Simulation summary

orthorhombic LiCaHg [Cmcm, orthorhombic] by DFT-r2SCAN => avg. Bader vol. (Li) 4.1 Å^3, avg. Bader vol. (Ca) 16.9 Å^3, avg. Bader vol. (Hg) 53.0 Å^3
monoclinic La$_4$PtN$_2$Te$_2$ [C2/m, monoclinic] by r2SCAN+rVV10 => avg. Bader vol. (La) 21.9 Å^3, avg. Bader vol. (Pt) 30.7 Å^3, avg. Bader vol. (N) 16.7 Å^3, avg. Bader vol. (Te) 43.4 Å^3
monoclinic Zr$_2$Cu [C2/m, monoclinic] by DFT-r2SCAN => avg. Bader vol. (Zr) 19.3 Å^3, avg. Bader vol. (Cu) 19.8 Å^3
TaCu4Au5 [P4/mmm] by DFT-r2SCAN => avg. Bader vol. (Ta) 14.3 Å^3, avg. Bader vol. (Cu) 11.0 Å^3, avg. Bader vol. (Au) 18.5 Å^3
orthorhombic BaRhZn$_3$ [Imma, orthorhombic] by DFT-r2SCAN => avg. Bader vol. (Ba) 27.8 Å^3, avg. Bader vol. (Rh) 23.9 Å^3, avg. Bader vol. (Zn) 20.0 Å^3
YMgNi2In4 [Amm2] by DFT-r2SCAN => avg. Bader vol. (Y) 16.5 Å^3, avg. Bader vol. (Mg) 7.6 Å^3, avg. Bader vol. (Ni) 18.9 Å^3, avg. Bader vol. (In) 24.3 Å^3
La3IrSn3 [C2/m] by DFT-r2SCAN => avg. Bader vol. (La) 25.2 Å^3, avg. Bader vol. (Ir) 28.5 Å^3, avg. Bader vol. (Sn) 32.3 Å^3
monoclinic Ni$_5$Pt$_7$ [Pm, monoclinic] by DFT-r2SCAN => avg. Bader vol. (Ni) 10.4 Å^3, avg. Bader vol. (Pt) 16.0 Å^3
monoclinic CsAg$_2$BiS$_3$ [P2$_1$/c, monoclinic] by r2SCAN+rVV10 => avg. Bader vol. (Cs) 35.2 Å^3, avg. Bader vol. (Ag) 22.4 Å^3, avg. Bader vol. (Bi) 21.5 Å^3, avg. Bader vol. (S) 27.3 Å^3
orthorhombic Y$_3$FeC$_4$ [Immm, orthorhombic] by DFT-r2SCAN => avg. Bader vol. (Y) 14.1 Å^3, avg. Bader vol. (Fe) 13.9 Å^3, avg. Bader vol. (C) 13.5 Å^3
monoclinic RbCoOSe [P2$_1$, monoclinic] by r2SCAN+rVV10 => avg. Bader vol. (Rb) 28.8 Å^3, avg. Bader vol. (Co) 11.3 Å^3, avg. Bader vol. (O) 12.6 Å^3, avg. Bader vol. (Se) 41.6 Å^3
Sr2Mn3As2O2 [I4/mmm] by DFT-r2SCAN => avg. Bader vol. (Sr) 17.1 Å^3, avg. Bader vol. (Mn) 13.0 Å^3, avg. Bader vol. (As) 29.2 Å^3, avg. Bader vol. (O) 13.7 Å^3
monoclinic RuAsPo [P2$_1$/c, monoclinic] by DFT-r2SCAN => avg. Bader vol. (Ru) 17.2 Å^3, avg. Bader vol. (As) 19.5 Å^3, avg. Bader vol. (Po) 26.9 Å^3
cubic Sc$_2$OsIr [Fm$\bar{3}$m, cubic] by DFT-r2SCAN => avg. Bader vol. (Sc) 9.4 Å^3, avg. Bader vol. (Os) 23.3 Å^3, avg. Bader vol. (Ir) 23.6 Å^3
YSc5N6 [C2/m] by DFT-r2SCAN => avg. Bader vol. (Y) 11.9 Å^3, avg. Bader vol. (Sc) 8.9 Å^3, avg. Bader vol. (N) 14.5 Å^3
cubic CaAg$_3$Rh$_4$O$_{12}$ [Im$\bar{3}$, cubic] by DFT-r2SCAN => avg. Bader vol. (Ag) 13.5 Å^3, avg. Bader vol. (Ca) 11.0 Å^3, avg. Bader vol. (Rh) 10.9 Å^3, avg. Bader vol. (O) 10.2 Å^3
VRuSi [Ima2] by DFT-r2SCAN => avg. Bader vol. (V) 10.0 Å^3, avg. Bader vol. (Ru) 17.1 Å^3, avg. Bader vol. (Si) 13.2 Å^3
tetragonal Mg$_2$Pt$_3$CuSi$_4$ [P$\bar{4}$m2, tetragonal] by DFT-r2SCAN => avg. Bader vol. (Mg) 6.3 Å^3, avg. Bader vol. (Pt) 27.0 Å^3, avg. Bader vol. (Cu) 13.0 Å^3, avg. Bader vol. (Si) 13.0 Å^3
Nd4Os6O19 [I23] by DFT-r2SCAN => avg. Bader vol. (Nd) 16.7 Å^3, avg. Bader vol. (Os) 10.6 Å^3, avg. Bader vol. (O) 12.1 Å^3
CeIrIn2 [Cmcm] by DFT-r2SCAN => avg. Bader vol. (Ce) 21.8 Å^3, avg. Bader vol. (Ir) 25.5 Å^3, avg. Bader vol. (In) 22.0 Å^3
NaPr2RuO6 [P21/c] by DFT-r2SCAN => avg. Bader vol. (Na) 7.0 Å^3, avg. Bader vol. (Pr) 17.0 Å^3, avg. Bader vol. (Ru) 9.6 Å^3, avg. Bader vol. (O) 13.4 Å^3
trigonal NaTl$_3$Mn$_2$Br$_9$ [P$\bar{3}$m1, trigonal] by r2SCAN+U+rVV10 => avg. Bader vol. (Na) 8.2 Å^3, avg. Bader vol. (Tl) 33.8 Å^3, avg. Bader vol. (Mn) 11.0 Å^3, avg. Bader vol. (Br) 34.6 Å^3
orthorhombic Ba$_3$ZnGa$_4$ [Pmmn, orthorhombic] by DFT-r2SCAN => avg. Bader vol. (Ba) 31.3 Å^3, avg. Bader vol. (Zn) 21.1 Å^3, avg. Bader vol. (Ga) 31.1 Å^3
Na2HfSi2O7 [P-1] by DFT-r2SCAN => avg. Bader vol. (Na) 8.7 Å^3, avg. Bader vol. (Hf) 9.9 Å^3, avg. Bader vol. (Si) 2.8 Å^3, avg. Bader vol. (O) 16.4 Å^3